DFT results

Within r2SCAN+SOC, a BiCa2Sb(11-20) slab (space group R3m) (7.3 Å thick layer) is found to have a CBM depth below vacuum of 3.66 eV.
Within PBEsol, the (010) surface of BeCdSe2 (space group Pmc21) (7.0 Å film) is found to have a CBM depth below vacuum of 3.60 eV.
Within r2SCAN+D3(BJ), a nanosheet of CuAsF5 (space group C2/c) (2 layers thick) (remark: not the ground state) is found to have a CBM depth below vacuum of 6.92 eV.
Within LDA, the (100) surface of PbSbO2I (space group Cmcm) (5.7 Å film) is found to have a CBM depth below vacuum of 4.92 eV.
A (010) surface slab of La2OS2 (slab thickness of about 8 Å, surface indexed in the ordered cell) was studied in LDA, where its CBM depth below vacuum equals 2.91 eV.
Within HSE12, a nanosheet of Zr2Hf3SSe9 (space group Cm) (2 layers thick) is found to have a CBM depth below vacuum of 4.86 eV.
A (100) film of KAuBr3 (about 11 Å thick (on the ordered crystal's own axes), with Cl for the outermost Br) was studied in BLYP+D3(BJ), where its CBM depth below vacuum equals 4.85 eV.
a ZrLa2CaO6(010) slab (space group P2_1/c) (9.0 Å thick layer) was studied in PBEsol, where its CBM depth below vacuum equals 2.03 eV.
a FeNaO6I(11-20) slab (space group P312) (10.0 Å thick layer) was studied in PBEsol+U, where its CBM depth below vacuum equals 6.40 eV.
Within mBEEF, a HgCd2Se2Te(100) slab (space group Imm2) (11.0 Å thick layer) is found to have a CBM depth below vacuum of 4.53 eV.
Within r2SCAN+rVV10, the (110) surface of Ca2Nb2O7 (space group C2/m) (16.4 Å film) is found to have a CBM depth below vacuum of 2.72 eV.
a Cd2Cs2SPo2(010) slab (space group C2/m) (7.1 Å thick layer) was studied in HSE06, where its CBM depth below vacuum equals 2.66 eV.